Calculated properties

Crystal	Space group	Functional	Compression modulus [GPa]
InGaP₂	Cmmm, orthorhombic	r²SCAN	70